| Crystal | Space group | System | Theory | Average distance from each atom to its closest neighbor [angstrom] | Slab thickness between the outermost nuclei [angstrom] | Minimum interatomic distance [angstrom] |
|---|---|---|---|---|---|---|
| WMo2Ge6 | Fmmm | (001) face, t_film = 14.0 Å | r2SCAN | 2.613 | 11.86 | 2.555 |
| TaIrNiZn | I-4m2 | (100) face, t_film = 3.9 Å | r2SCAN | 2.523 | 2.383 | 2.461 |